DFT results

formula & space group & system & method & result \\
\hline
Ba2Ni3F10 & C2/m & - & DFT-HSE06 & ion-clamped dielectric constant 2.46; refr. index 1.57; birefringence 0.013; sub-bandgap reflectance 0.049; α$_{e}$ 15.6 Å³ per formula unit \\
Ga4Sb3As & I-42m & - & DFT-r2SCAN & temperature derivative of the conduction band minimum energy at 300 K without thermal expansion -0.08 meV/K; zero-point renormalization of the conduction band minimum at fixed lattice parameters -7 meV; phonon-induced CBM shift at T = 300 K in a fixed cell -25 meV \\
Ca$_{3}$C$_{3}$Se & P$\bar{6}$m2 & at 300 K & DFT-r2SCAN & intragrain lattice thermal conductivity along a for a grain size of 100 nm 1.8 W/m-K; intragrain lattice thermal conductivity along b for a grain size of 100 nm 1.8 W/m-K; c-axis lattice thermal conductivity of a single 100 nm grain 1.7 W/m-K \\
V$_{2}$CuO$_{6}$ & C2/c & - & DFT-HSE06 & ion-clamped dielectric constant 4.21; refr. index 2.05; birefringence 0.102; sub-bandgap reflectance 0.119; α$_{e}$ 14.5 Å³ per formula unit \\